TiCr7O12 (P1, No. 1) by HSE06 hybrid DFT => sizes of the largest moments within atomic spheres (Cr) 2.45 μB, sizes of the largest moments within atomic spheres (Ti) 0.64 μB
ZnNd2BaS5 (I4/mcm, No. 140) by r²SCAN shifted to the HSE06 gap (remark: 4f levels left out) => theoretical onset above band gap 1.05 eV, onset of direct absorption at 10 per μm 3.45 eV, direct absorption at 589 nm 0.00 per μm, efficiency of an ideal solar cell 0.5 μm thick by direct absorption 5.1 %
InNiTlF6 (P312, No. 149) by r²SCAN+U => electrons per atom (filled shells, In 5s) 0.4, band centre from the valence band top (filled shells, In 5s) -5.63 eV, electrons per atom (filled shells, In 5p) 0.5, band centre from the valence band top (filled shells, In 5p) -3.99 eV, electrons per atom (filled shells, F 2p) 5.6, band centre from the valence band top (filled shells, F 2p) -3.18 eV
Ga2Y2Sr (P4/mbm, No. 127) by r2SCAN meta-GGA => states at the Fermi level per eV per atom of its element (Y 4d) 0.76, states at the Fermi level per eV per atom of its element (Sr 4d) 0.33, states at the Fermi level per eV per atom of its element (Ga 4s) 0.010, states at the Fermi level per eV per atom of its element (Ga 4p) 0.38
Ag3Ba6N (P2_1/c, No. 14) by r2SCAN meta-GGA => magnetic moment 0.04 μB per atom
WVZr (Imma, No. 74) by r2SCAN meta-GGA => states at Fermi level with spin-orbit coupling 1.16 per eV per atom, cohesive energy with spin-orbit coupling 6.00 eV/atom
BiPd3P (Pnma, No. 62) by r2SCAN meta-GGA => field gradient Vzz (Bi) 18.5 ×10²¹ V/m², field gradient's asymmetry (Bi) 0.62, quadrupole coupling size (Bi) 189 MHz, highest NQR line (Bi) 30.4 MHz, field gradient Vzz (P) -1.88 ×10²¹ V/m², field gradient's asymmetry (P) 0.58
InBi3S6 (Cmc2_1, No. 36) by r²SCAN+rVV10 => theoretical least direct gap slope with log volume -1.28 eV, hydrostatic bulk modulus 56.4 GPa
TiPbO3 (C2/c, No. 15) by r2SCAN meta-GGA => bulk modulus 42 GPa; vs experiment: TiPbO3 (tetragonal perovskite, P4mm): bulk modulus 85.7 GPa (X-ray diffraction)
ScCuBi2S5 (Cmc2_1, No. 36) by r²SCAN shifted to the HSE06 gap + spin-orbit coupling => refractive index at long wavelengths 3.10, electronic permittivity 9.59, refractive index at 589 nm 3.65, birefringence at long wavelengths 0.176, birefringence at 589 nm 0.164, onset of direct absorption at 1 per μm 1.56 eV
AgLa4N2 (Cmcm, No. 63) by r2SCAN meta-GGA => electrons per atom (filled shells, N 2p) 3.9, band centre from the Fermi level (filled shells, N 2p) -2.82 eV
SrP2O6 (P2_1/c, No. 14) by r2SCAN meta-GGA => mean Bader charge (Sr) 1.74 e, mean Bader charge (P) 3.86 e, mean Bader charge (O) -1.58 e
RhRuZr2 (P4/mmm, No. 123) by r2SCAN meta-GGA => interband ε2 (0.5 eV) 72, interband ε2 (0.75 eV) 45, interband ε2 (1 eV) 22, interband ε2 (1.25 eV) 20, interband ε2 (1.5 eV) 20, interband ε2 (2 eV) 15
SnInF3 (Cm, No. 8) by r²SCAN + spin-orbit coupling => r2SCAN gap with the coupling 2.02 eV
SnAg2Ca2 (P4/mbm, No. 127) by r2SCAN meta-GGA => reflectance (450 nm) 56 %, reflectance (550 nm) 56 %, reflectance (633 nm) 61 %, reflectance (650 nm) 63 %
ScAgP2Se6 (P-31c, No. 163) by r²SCAN + spin-orbit coupling => valence spin splitting 0.00 meV, valence spin splitting coefficient α 0.00 eV Å, conduction spin splitting 0.00 meV, conduction spin splitting coefficient α 0.00 eV Å